Calculated properties

We ran r²SCAN on Cs3Rb4Ba2Ni intermetallic (space group No. 12) and found that its largest atomic moment is 0.31 μB, its magnetisation is 0.00 T, its size of the spin polarisation at Fermi level is 1 % and its lead of parallel spins over the best other order is 3 meV per magnetic atom.

When barium molybdenum oxide (BaMoO3) (space group No. 123) is calculated with r2SCAN+U, the largest atomic moment is 1.05 μB, the magnetisation is 0.00 T, the size of the spin polarisation at Fermi level is 0.0 % and the lead of parallel spins over the best other order is -113 meV per magnetic atom.

When potassium nickel manganese chloride (K2NiMnCl6) (space group No. 123) is calculated with r2SCAN+U+rVV10, the largest atomic moment is 4.38 μB, the magnetisation is 0.00 T and the lead of parallel spins over the best other order is -99 meV per magnetic atom.

When cobalt manganese chromium oxide (CoMnCrO4) (space group No. 15) is calculated with r2SCAN+U, the largest atomic moment is 3.34 μB, the magnetisation is 0.63 T and the lead of parallel spins over the best other order is -50 meV per magnetic atom.